{"compound": "Ge3Si13", "space_group": "P1", "system": "interstitial Na", "method": "r2SCAN meta-GGA", "change in cell volume induced by one extra sodium atom [Å³]": 12.3, "change in total magnetic moment of the cell on adding one Na atom [μB]": 0.00}